Computed values

Q: What does DFT-r2SCAN give for Ag2CaMg4 (space group P4_2/mnm) (remark: metallic, and in good metals electrons carry most of the heat)?
A: The Pugh ratio (K/G) is 2.27, the speed of longitudinal sound waves is 4.46 km/s, the transverse wave speed cT is 2.35 km/s, the mean acoustic wave velocity is 2.63 km/s, the TD is 276 K and the κph,min is 0.64 W/(m K).

Task: estimate the DFT-r2SCAN result for Al2B2Mn3 (space group Cmmm) (remark: metallic, and in good metals electrons carry most of the heat).
Answer: Pugh ratio (K/G) 1.21, speed of longitudinal sound waves 6.91 km/s, transverse wave speed cT 4.34 km/s, mean acoustic wave velocity 4.78 km/s, TD 641 K and κph,min 1.8 W/(m K)

Task: estimate the DFT-r2SCAN result for CoNiSi (space group Pnma) (remark: metallic, and in good metals electrons carry most of the heat).
Answer: Pugh ratio (K/G) 2.23, speed of longitudinal sound waves 6.65 km/s, transverse wave speed cT 3.52 km/s, mean acoustic wave velocity 3.94 km/s, TD 533 K and κph,min 1.6 W/(m K)

Q: What does DFT-r2SCAN give for Ba12Sr6Mg (space group R-3) (remark: metallic, and in good metals electrons carry most of the heat)?
A: The Pugh ratio (K/G) is 2.19, the speed of longitudinal sound waves is 2.19 km/s, the transverse wave speed cT is 1.17 km/s, the mean acoustic wave velocity is 1.30 km/s, the TD is 98 K and the κph,min is 0.16 W/(m K).